formula	system	method	remark	C 1s binding energy (referenced to the vacuum level of the adsorbate-free surface, calibrated to one measured line) [eV]
dried amorphous SiO2 substrate with exposed, strained silicon sites and 1.4 × 10¹⁴ free OH groups per cm²	C atom (in C3H9Si; bonded to 3 H and Si; one of 3 alike) of the adsorbed product of the step O-H* + SiMe3(NMe2) → O-SiMe3* + HNMe2, adsorption density 0.69 nm⁻²	HSE06 ΔSCF on r²SCAN+rVV10 geometries	its lab check passed, but had no case like this; one small patch, and a learned potential made the glass; the surface is metastable, as it has a lower form; the product may have lower forms	289.64